Calculated properties

r2SCAN predicts that YNiRh4Ga2 [P4/mmm] has an elastic stiffness constant C11 of 284 GPa, an elastic stiffness constant C12 of 115 GPa, an elastic stiffness constant C13 of 141 GPa, an elastic stiffness constant C33 of 253 GPa, an elastic stiffness constant C44 of 66.9 GPa and an elastic stiffness constant C66 of 76.6 GPa.
r2SCAN gives Sr2Mg15Ag2 [R-3m] an unscreened Drude plasma energy of 4.17 eV, an unscreened plasma energy (minimum over polarisation directions) of 3.73 eV, an energy of the lowest-lying plasmon of 9.85 eV, a Q_LSP (−ε′/ε″) at 633 nm of 1.3, a solar absorptance of an opaque sample of 21 % and a luminous transmittance T_lum for a 10 nm thin film of 27 %.
r2SCAN gives AgSb2O6 [C2/m] an absolute value of the spin moment μ_S at the Ag site (SOC included) of 0.46 μB.
r2SCAN+rVV10 gives YAg5Te4 [Immm] (remark: elastically unstable) a volumetric mass density of 6.92 g/cm³.